HSE06 run on bixbyite In2O3 [Ia-3], pair made of a Mg atom occupying an In lattice site and a N atom occupying an O lattice site, charge +2, spin 1, on the In site with 6 O at a mean 2.19 Å, about C1 symmetry finished: integrated spin density summed over all In sites = 0.05 electrons, integrated spin density summed over all Mg sites = 0.01 electrons, integrated spin density summed over all N sites = 1.24 electrons, integrated spin density summed over all O sites = 0.70 electrons
HSE06 run on m-HfO2, pair made of a C atom occupying an O lattice site and a Lu atom occupying a Hf lattice site, charge +2, spin 1/2, on the O site with 3 Hf at a mean 2.08 Å, about C1 symmetry, nucleus: Hf with 6 O at 2.03 to 2.28 Å and 1 C at 2.50 Å, 2.5 Å from the atom with the most spin finished: local spin population from Voronoi analysis = 0.052 electrons, net s-electron spin within the atom's projector augmented-wave sphere = 0.002 electrons, p-orbital spin population in the atom's PAW sphere = 0.004 electrons, d contribution to the site's PAW-sphere spin magnetisation = 0.038 electrons
HSE06 on r2SCAN geometries run on In2O3 (Ia-3) with Br on 4.17% of the O sites (1.9×10²¹ cm⁻³), periodic array of neutral dopants, at the undoped r2SCAN lattice, no spin-orbit coupling (remark: not checked against measurements) finished: rigid-band E_F − E_CBM of the pure host at equal electron concentration = 1.708 eV, DOS(E_F) of the pristine host under equivalent rigid-band electron doping = 2.3e+21 per eV per cm³
RPBE on r2SCAN+rVV10 geometries run on a shorted capacitor of wurtzite Al0.67Sc0.33N (0001) between Ti-ended TiN(111) electrodes, 8 cation planes thick, ordered alloy with zigzag chains of the rarer cation, rock-salt TiN strained to fit the film, single domain, with Y in place of all the outermost cations at its top interface, at the top electrode (remark: the same calculation in r2SCAN+rVV10 missed its lab check; the electrode is strained by up to 5.6%; an interface reacted; carriers spilled into the film in r2SCAN+rVV10, so barriers and fields reflect a pinned band edge, not the interface; includes any change in the interface's bonding) finished: Δφ_Bn on switching P from pointing toward the electrode to pointing away from it = -1.62 eV
PBEsol run on nonpolar orthorhombic Pbcn polymorph of HfO2 at an Sc cation fraction of 6.25% and a compensating O-vacancy site fraction of 1.56%, clamped to the polar phase's (001) plane at -2% biaxial strain, in its own lowest orientation, one quasi-random Hf30Sc2O63 cell (remark: not checked against measurements) finished: total energy difference with respect to the Pca2_1 ferroelectric film = 46.8 meV per formula unit
PBEsol run on 2H-MoS2 [P63/mmc], N on S's site next to O on S's site, 2H polytype, at the measured lattice, charge -1, C3v symmetry, local vibrational mode: the highest of 3, shared by the defect's N and O finished: wave number within the harmonic approximation = 683 1/cm
HSE06 on r2SCAN geometries run on amorphous In-Ga-Zn-O (In:Ga:Zn = 1:4:1), Zn atom (bonded to 4 O; 3.46 Å from the defect) at an O vacancy (charge 0; the missing O was bonded to 3 Ga; nearest metals Ga at 1.5 Å, Ga at 1.6 Å, Ga at 2.6 Å, Ga at 3.5 Å and Zn at 3.5 Å) (remark: such values missed their lab check; a learned potential made the glass) finished: ⁶⁷Zn quadrupole coupling constant (C_Q) = 38.4 MHz
r2SCAN run on a-InZnO (In:Zn = 1:5), O atom (bonded to 2 In and 2 Zn; 2.83 Å from the defect) at an O vacancy holding one H (charge +1; as H on metal; the missing O was bonded to 1 In and 3 Zn; nearest metals Zn at 2.1 Å, Zn at 2.2 Å, Zn at 2.4 Å, In at 2.4 Å and Zn at 3.1 Å) (remark: not checked against measurements; a learned potential made the glass; without the cell's charged background, about 0.2 eV higher per unit of positive charge; with the core hole its sign may differ) finished: initial-state O 1s core-level binding energy shift relative to the O average in the defect-free film = 0.76 eV, O 1s BE shift (initial state only, same atom, defective minus pristine) = 0.22 eV
r2SCAN+rVV10 run on amorphous HfAl2O5, reaction Hf-O + NH3 → Hf-NH2 + H-O of one molecule with one Hf-O bond, at one 1.95 Å bond picked for a low transition state, with the attacked Hf bonded to 6 O, and the leaving O to 1 Al and 1 Hf at an angle of 161° to the bond (remark: this method missed its lab check on reaction energies; a learned potential made the glass; other bonds change too; the search is unsure in glasses with a metal; the attacked bond doesn't fully break; includes a lasting rearrangement of the glass) finished: energy of reaction from the separated gas molecule and glass, negative when energetically favored = 0.17 eV
r2SCAN run on amorphous In-Ga-Zn oxide (In:Ga:Zn = 1:3:6), Zn atom (bonded to 5 O; 3.82 Å from the defect) at interstitial H (charge +1; as a hydroxyl; nearest metals Ga at 2.4 Å, Zn at 2.6 Å, Zn at 2.6 Å, Ga at 2.8 Å and Zn at 3.1 Å) (remark: not checked against measurements; a learned potential made the glass; without the cell's charged background, about 0.2 eV higher per unit of positive charge; with the core hole its sign may differ) finished: initial-state Zn 1s core-level binding energy shift relative to the Zn average in the defect-free film = -0.35 eV, Zn 1s BE shift (initial state only, same atom, defective minus pristine) = -0.02 eV
r2SCAN + transition-state theory with a kT/h prefactor run on near-interface Ge dangling bond with two Si and one Ge back-bonds at SiO2 on strain-relaxed Si0.25Ge0.75(001), 0.9 Å into the Si0.25Ge0.75 from interface 1, total charge 0, reaction: Ge• + HF → Ge-F + H (remark: one path at one site in one model; the released atom ends up bonded, not free; an end point may not be fully relaxed; the products have a lower arrangement; not checked against measurements) finished: log10 of the backward rate constant in s⁻¹, including ZPE correction, at 125 °C = 2.2, log10 of the backward rate constant in s⁻¹, including ZPE correction, at 400 °C = 6.8
r2SCAN+rVV10 run on BiSbTe3 [P2/m], P atom occupying a Bi lattice site, an ordered alloy finished: r_min(P–Te), charge state q = 0 = 2.63 angstrom, P off-site displacement, q = 0 = 0.11 angstrom
r2SCAN+rVV10 run on rutile TiO2 with 1 La for Ti and 1 Sb for Ti in 16 formula units, lowest arrangement found, stress-free, space group P1, the ideal rutile cell's axes a ≤ b (remark: not checked against measurements; the rutile cell is partly reconstructed; the rutile cell can't hold a distortion that may lower it) finished: a-axis length = 4.630 angstrom, b-axis lattice constant = 4.632 angstrom, length of lattice vector c = 3.029 angstrom, volume per formula unit = 32.48 Å^3, maximum deviation of the cell angles from 90° = 0.4 deg
r2SCAN run on In atom dissolved interstitially in amorphous Ru37Ta37N26, relaxed from the largest voids, mean over sites (remark: a learned potential made the glass) finished: Bader charge of In at rest = 0.17 e, volume assigned to indium at rest by Bader partitioning of the charge density = 18.3 Å^3, on-site magnetic moment of indium in its relaxed configuration = 0 μ_B, separation of the indium atom from its closest neighbor in the relaxed state = 2.53 angstrom
PBEsol on r2SCAN geometries run on Zn atom dissolved interstitially in amorphous Y2O3, charge +2, Fermi level at mid-gap, mean over cells' lowest sites (remark: not checked against measurements; a learned potential made the glass; the glass settled further in some cells) finished: solution energy relative to bulk Zn = -0.86 eV, E_sol (ref. free Zn atom) = -2.44 eV
r2SCAN run on initially clean asymmetric-dimer Si(100)-p(2×2) with Br added to a coverage of 5.1 × 10¹⁴ atoms/cm², recoil ejection of Br from the surface, kick along the outward normal to the Br atom, which has 1 Br-Si bond to the surface and is outermost, 1.18 nm² cell at 0 K (remark: Bader's method divides the host's own bonds unreliably) finished: average QTAIM charge of the Si atoms directly bonded to it before the impulse = 0.66 e
ωB97X-D3(BJ) run on oxidative addition W(CO)5(g) + HBr(g) → WHBr(CO)5(g) finished: ΔS_TS (298 K, 1 bar, singlet, step 2 of 2, vs. separated reactants) = -133.5 J/(mol K), vibrational zero-point term in H(TS) − H(separated reactants) for elementary step 2 of 2 along the singlet route = -2.2 kJ/mol
LAK on r2SCAN geometries run on a-InGaO (In:Ga = 1:5), Ga atom (bonded to 4 O; 2.61 Å from the defect) at an O vacancy (charge 0; the missing O was bonded to 1 In and 2 Ga; nearest metals Ga at 1.4 Å, In at 1.7 Å, Ga at 2.6 Å, Ga at 3.5 Å and Ga at 3.5 Å) (remark: such values missed their lab check; a learned potential made the glass; includes a lasting rearrangement of the glass) finished: ⁷¹Ga C_Q = -17.2 MHz
harmonic transition-state theory on rev-vdW-DF2 run on reaction Rh(C2H4)2(acac)* → Rh(C2H4)(acac)* + C2H4* on Rh(211) precovered with 7.3 CO per nm², 1.78 nm² cell, acac: acetylacetonate (remark: this method missed its lab check on clean surfaces' barriers; the barrier may be far too high, as the path may not begin at the reactant's lowest pose; a lower path may have been missed; DFT didn't follow the whole path; may be too fast, as any rise to the separated fragments isn't counted) finished: log10 of the forward rate constant in s⁻¹ at 200 °C = -0.1, log10 of the forward rate constant in s⁻¹ at 300 °C = 2.0, log10 of the forward rate constant in s⁻¹ at 400 °C = 3.5, decadic logarithm of the reactive sticking coefficient at 300 °C in the absence of blocking by the layer = -3.5
r2SCAN run on rhombohedral perovskite LaAlO3, pair made of a N atom occupying an O lattice site and the H interstitial, charge 0, atom: Al with 5 O at 1.88 to 1.93 Å and 1 N at 1.96 Å, 2.0 Å from the defect finished: net Bader charge on Al in the ground state = 2.51 e, Bader charge difference Δq of Al (defective minus pristine crystal) = -0.01 e
HSE06 run on HfO2 (polar orthorhombic, Pca2_1) co-doped with Al on 6.25% and Gd on 6.25% of cation sites, with charge-compensating vacancies on 3.12% of the O sublattice, stress-free, one quasi-random Hf28Al2Gd2O62 cell (remark: not checked against measurements; the polar phase is strongly distorted; the cell is held, and may deform if free) finished: average high-frequency dielectric constant ε_∞ = 4.28
HSE06 run on HfZrO4 [Pc], pair made of a La atom occupying a Hf lattice site and a W atom occupying a Hf lattice site, polar orthorhombic phase, Hf and Zr in alternate (001) planes, charge -1, spin 1, about C1 symmetry, nucleus: O with 1 W at 2.07 Å, 1 Hf at 2.14 Å and 1 Zr at 2.15 Å, 2.07 Å from the atom with the most spin (remark: the sign means little, as η is near 1) finished: ¹⁷O quadrupolar coupling constant C_Q = 2.74 MHz, EFG asymmetry parameter η = 0.92
TASK on r2SCAN geometries run on MgZnO2 (Pmc21) with In on 6.25% of the Zn sites (1.3×10²¹ cm⁻³), ordered alloy, periodic array of neutral dopants, at the undoped r2SCAN lattice, no spin-orbit coupling (remark: not checked against measurements; the mass is rough, as the band is strongly mixed) finished: carrier group velocity at the Fermi surface divided by that of the pristine host band, corrected for the array's zone folding = 0.96
rev-vdW-DF2 run on surface-bound NO on (210)-oriented HfSi (silicon termination, axial lengths b < c < a) finished: minimum bond length from adsorbed-species nitrogen to surface silicon = 1.82 angstrom, minimum bond length from adsorbed-species nitrogen to surface hafnium = 2.14 angstrom, minimum bond length from adsorbed-species oxygen to surface hafnium = 2.02 angstrom, d_N–O of the adsorbed species = 1.44 angstrom
transition-state theory on CCSD(T)//PBE0-D3(BJ) run on gas-phase reaction RuHI2 → RuI + HI (remark: not checked against measurements; the saddle lies below the separated products; spin-orbit coupling is treated only roughly; the program warned about an electronic state) finished: log10 k_uni (s⁻¹) in the high-pressure limit at 400 °C = -0.6
r2SCAN+rVV10 run on ZnSnO3 with an amorphous structure, one H2 molecule, at one cell's bottleneck, centred 1.66 Å from the nearest atom of the undisturbed glass, closest contact H to O 1.68 Å (remark: not checked against measurements; a learned potential made the glass; for the intact gas, which may also react with the glass; the gas reacts beyond the saddle; the energy may include a settling of the glass; a lower path may be missing) finished: activation energy for permeation, from the gas phase to the top of the easiest path through the glass = 1.83 eV, ΔZPE (permeation barrier) = 0.17 eV
r2SCAN+rVV10//rev-vdW-DF2 run on OCFO adsorbed on the Ir(100) surface (remark: the same calculation in rev-vdW-DF2 missed its lab check) finished: ΔE_form (ref. H2O(g), CH4(g), HF(g), H2(g)) = 1.55 eV
LC-ωPBE-D3(BJ)/SMD//B3LYP-D4 run on aqueous-phase hydrolysis of the Hf-O linkage by water in the Hf(OH)F2-OHf(OH)3 cluster representing HfO2, 3 further explicit waters, in pure water, hydrolysis (remark: this method missed its lab check; the change with temperature is unreliable; the metal has fewer neighbors than in many solids, so may react far more easily than its film; the metal may hold too few waters; ωB97M-V's barriers on metals are below measured ones; forms with a further bridge, which can be much lower, were left out) finished: lg(k/s⁻¹) per bond from Eyring theory in pure H2O at 80 °C = 3.5, lg(k/s⁻¹) per bond from Eyring theory in pure H2O at 160 °C = 5.2
r2SCAN molecular dynamics run on rearranged form of bare β-Si3N4(0001), one impact of a neutral 25 eV Br atom, incident along the normal, on a line that passes 1.78 Å from N 0.8 Å below the top and 0.46 Å from Si 1.9 Å below the top, slab at 0 K, depths below the host's highest atom, negative above it (remark: one trajectory, not a mean) finished: E_kin of the projectile at 54.4 fs = 1.16 eV, E_kin of the projectile at 95.7 fs = 1.03 eV, E_kin of the projectile at 193.9 fs = 4.01 eV, E_kin of the projectile at 309.4 fs = 2.44 eV, E_kin of the projectile at 443.6 fs = 1.81 eV, E_kin of the projectile at 575.5 fs = 0.27 eV
PBEsol run on InGaZnO4 (amorphous, surface OH: 6.9 nm⁻²), band of the antisymmetric W-F stretch of F bonded to W (mixed with the W-O stretch of OH bonded to Ga and W; the lower in wavenumber of 2 such; one mode per cell) at the reacting site before the step O-WF5* + H2O → O-WF4(OH)* + HF (earlier: WF6 binds at O-H and loses F as HF), 1.2 nm² cell (remark: one small patch, and a learned potential made the glass) finished: mean internuclear distance r of the bonds taking part in the stretch = 1.914 angstrom
PBEsol on r2SCAN geometries run on TiAl3 [I4/mmm], Bi migration by the vacancy mechanism, on Al's site, paired with a vacancy of Al (remark: the same calculation in r2SCAN missed its lab check; an upper bound) finished: activation energy of diffusion at a fixed vacancy concentration = 0.43 eV
r2SCAN on HSE06 geometries run on theta-Al2O3 [C2/m], pair made of a Mg atom occupying an Al lattice site and the H interstitial, charge +1, spin 1/2, on the Al site with 6 O at a mean 1.93 Å, about C1 symmetry, nucleus: O with 3 Al at 1.77 to 1.87 Å, 2.63 Å from the atom with the most spin (remark: HSE06, which gave the structure, may spread the hole too far) finished: ¹⁷O quadrupolar coupling constant C_Q = 3.15 MHz, local spin population from Voronoi analysis = 0.074 electrons